calcium tantalum platinum silicide (Ca₂TaPt₄Si₃) [P4̄m2] was studied in r2SCAN+SOC, where its calculated electronic band gap equals 0.00 eV.